{"formula": "O3PtZn", "sg": "R3c", "xc": "r2SCAN+D3(BJ)", "calculated E_gap [eV]": 1.28}
{"formula": "La2GaGe", "sg": "Fm-3m", "xc": "HSE", "mean density of states in a window of roughly ±0.2 eV centred on E_F [states/eV per atom]": 0.561, "avg. Fermi velocity v_F [10⁵ m/s]": 5.322}
{"formula": "Au3CuAg2", "sg": "C2/m", "case": "+1.5% uniaxial strain along [010]", "xc": "EAM (force field)", "V/N [Å3/atom]": 16.1}
{"formula": "MgAs2", "sg": "I4122", "xc": "SCAN", "V/N [Å3/atom]": 23.9}
{"formula": "IF", "sg": "Cmcm", "xc": "optB88-vdW", "remark": "doubtful: it relaxed to a cell whose proportions differ from the given one's by over 8%", "V/N [Å3/atom]": 28.4}
{"formula": "AsCaCdSbSr", "sg": "Cmc21", "case": "uniaxial [100] strain of -1%", "xc": "M11", "calculated E_gap [eV]": 5.45}
{"formula": "TaNi6Cu", "sg": "P-6m2", "xc": "PET-OMat-S (machine-learned potential)", "remark": "without LO-TO splitting", "ω_max(Γ) [cm-1]": 278}
{"formula": "chalcostibite CuSbS2", "sg": "Pnma", "case": "+3% uniaxial strain along [100], other dimensions held", "xc": "PET-MAD-S 1.6 (machine-learned potential)", "strain energy [meV/atom]": 5.593, "uniaxial stress (tension positive) [GPa]": 2.792}
{"formula": "Y3RhAl3Sn2", "sg": "P-62m", "xc": "MACE-MPA-0 (machine-learned potential)", "frequency of the lowest Γ-point optical mode (negative values denote imaginary frequencies) [cm-1]": 96.35}
{"formula": "NbSe4Ti", "sg": "P2/m", "xc": "optB88-vdW", "mean density of states in a window of roughly ±0.4 eV centred on E_F [states/eV per atom]": 0.551}
{"formula": "ordered K0.5Na0.5ZnP", "sg": "P-3m1", "xc": "SOGGA", "remark": "doubtful", "low-frequency dielectric constant": 13.0}
{"formula": "C3In2N6", "sg": "C2/m", "xc": "HSE", "remark": "without LO-TO splitting", "ω_max(Γ) [cm-1]": 2172}